Computed values

| formula | symmetry | functional | largest on-site spin moment [μB] |
|---|---|---|---|
| CoOsBaO6 | P312 | HSE12 | 0.552 |